{"compound": "reaction Ru(CH2CHCH2)2(cod)* → Ru(CH2CHCH2)(cod)* + CH2CHCH2* on Ru(0001) precovered with 1.9 CH2CHCH2 per nm²", "system": "1.59 nm² cell, cod: 1,5-cyclooctadiene", "method": "harmonic transition-state theory on rev-vdW-DF2", "remark": "this method missed its lab check on clean surfaces' barriers; the path may rise further; a lower path may have been missed; only an estimate, as no saddle converged; may be too fast, as any rise to the separated fragments isn't counted", "log10(k_f/s⁻¹) at 200 °C": 9.6, "log10(k_f/s⁻¹) at 300 °C": 10.2, "log10(k_f/s⁻¹) at 400 °C": 10.6}